Computed values

RuAl [Pm-3m], Ta on Ru's site by RPBE (remark: not checked against measurements) → formation energy above that of the most favorable Ta site, at the Ru-rich extreme where the formation energy of a native defect falls to zero 3.03 eV, formation energy above that of the most favorable Ta site, at the Al-rich extreme where the formation energy of a native defect falls to zero 0.95 eV, E_f − E_f,min for Ta sites at mid-range chemical potentials 1.99 eV
NiAl [Pm-3m], Ta on Ni's site by r²SCAN (remark: not checked against measurements) → formation energy above that of the most favorable Ta site, at the Ni-rich extreme where the formation energy of a native defect falls to zero 2.78 eV, formation energy above that of the most favorable Ta site, at the Al-rich extreme where the formation energy of a native defect falls to zero 0.73 eV, E_f − E_f,min for Ta sites at mid-range chemical potentials 1.76 eV